HSE06 hybrid DFT run on IrO2 [P42/mnm], +1% uniaxial strain along [110] finished: DOS near E_F (about ±0.2 eV) = 0.388 states/eV per atom
r2SCAN+SOC run on InGeTe₂ [R-3m], uniaxially strained by +1% along [1-100], zero transverse strain finished: DOS near E_F (about ±0.2 eV) = 0.394 states/eV per atom, average Fermi velocity = 7.539 10⁵ m/s, energy relative to the unstrained structure = 0.680 meV atom⁻¹, tension-positive uniaxial stress = 0.743 GPa
HISS+SOC run on InIr₂Sc [P4/mmm] finished: DOS near E_F (about ±0.2 eV) = 0.132 states/eV per atom
HSE06 hybrid DFT run on Al₃AuY₃Ge₂ [P-62m] finished: DOS near E_F (about ±0.2 eV) = 0.382 states/eV per atom
DFT-LDA run on Pd3FeZn2 [P4/mmm], on the lattice of Pd3FeCu2 finished: DOS near E_F (about ±0.2 eV) = 0.770 states/eV per atom, spin polarisation of the electronic states near the Fermi level = -61.35 %, highest spin moment of any atom = 2.831 μ_B
WC run on Ir2CuAl [Fm-3m] finished: DOS near E_F (about ±0.2 eV) = 0.967 states/eV per atom, average Fermi velocity = 3.760 10⁵ m/s
HSE06 hybrid DFT run on RuMoGe [P-6m2] finished: DOS near E_F (about ±0.2 eV) = 0.247 states/eV per atom, average Fermi velocity = 6.704 10⁵ m/s, Hill shear modulus = 102.3 GPa, polycrystalline Young's modulus (Hill) = 272.1 GPa, C11 = 461.1 GPa, C12 = 291.9 GPa
HSE06+D3(BJ) run on Hf2SiPTe2 [P-4m2] finished: DOS near E_F (about ±0.2 eV) = 0.177 states/eV per atom, Hill shear modulus = 52.63 GPa, polycrystalline Young's modulus (Hill) = 126.3 GPa, C11 = 192.5 GPa, C12 = 45.86 GPa, C13 = 38.81 GPa